Calculated properties

Formula; Symmetry; System; Theory; Result
Rb2NaAgTi2O6; C2; +4.5% shear strain between [001] and [010]; r²SCAN; "E(ε) − E(0) 2.382 meV per atom; shear stress 1.169 GPa"
rhombohedral Li₂NbAsO₆; R3, #146; -; PBE; "cell length a 5.097 Å; unit cell dimension c 14.24 Å; D_calc 4.317 g/cm³; mean nearest-neighbour (NN) spacing 1.918 Å"
monoclinic WSSe; Cm, #8; +3% axial strain along [010] at fixed cross-section; PET-OMAD-S+D3(BJ) (machine-learned potential); "E(ε) − E(0) 11.07 meV per atom; uniaxial tensile stress (negative in compression) 6.578 GPa"
GeSi2O6; C222; +1.5% uniaxial strain along [010]; PBE; "E(ε) − E(0) 0.799 meV per atom; uniaxial tensile stress (negative in compression) 1.243 GPa"